Computed values

## V4Mg3YO12 (R3), spin polarisation off
DFT (r2SCAN) results
D_calc: 4.72 g/cm3
atomization energy per atom: 5.92 eV/atom
DOS(EF): 0.393 per eV per atom

## MoGa2O6 (P42/mnm)
DFT (r2SCAN) results
D_calc: 5.93 g/cm3
E_compound − E_competing phases: 72 meV per atom
atomization energy per atom: 5.16 eV/atom